With r2SCAN+U+rVV10 shifted to the HSE06 gap, we obtain for K3MnBr5 (I4/mcm) an ordinary-ray index of refraction at a wavelength of 589 nm of 1.75 and an index of refraction for c-polarized light (589 nm) of 1.77.
With r2SCAN+U shifted to the HSE06 gap, we obtain for LiYMo3O8 (P3m1) an ordinary-ray index of refraction at a wavelength of 589 nm of 2.48 and an index of refraction for c-polarized light (589 nm) of 2.25.